Simulation summary

| formula | symmetry | system | functional | remark | energy relative to the most stable terrace site [eV] |
|---|---|---|---|---|---|
| RuAl | Pm-3m | adsorbed atomic F on the (110) surface, unreconstructed, with the step along [1-11], on the vicinal (5 4 -1) surface with terraces 10.9 Å wide, one F per 10.3 Å of step, with F in the terrace's middle, bonded to 2 Al of the terrace and 1 Ru of the terrace | r2SCAN+rVV10 on rescaled PBEsol geometries | not checked against measurements; run without spin, though a magnetic state may lie lower | 0.02 |